{"compound": "MoO2I2 (g) + 3 CH3OH (g) = Mo (s) + 3 HCHO (g) + 2 H2O (g) + 2 HI (g)", "method": "RPBE//rev-vdW-DF2", "remark": "this method missed its lab check, putting depositions too far uphill", "electronic reaction energy [eV]": 4.07, "reaction free energy with each gas at 1 bar (200 °C) [eV]": 1.66, "reaction free energy with each gas at 1 bar (300 °C) [eV]": 1.26, "reaction free energy with each gas at 1 bar (400 °C) [eV]": 0.86}
{"compound": "the reaction Ru(cymene)(chd)(g) → Ru(s) + cyclo[C(C(CH2)(CH3))CHCHC(CH3)CHCH](g) + C6H6(g) + 2 H2(g)", "system": "chd: 1,3-cyclohexadiene, cymene: p-cymene", "method": "optB88-vdW//rev-vdW-DF2", "remark": "this method missed its lab check, putting depositions too far uphill", "electronic reaction energy [eV]": 0.30, "reaction free energy with each gas at 1 bar (200 °C) [eV]": -2.30, "reaction free energy with each gas at 1 bar (300 °C) [eV]": -2.74, "reaction free energy with each gas at 1 bar (400 °C) [eV]": -3.19}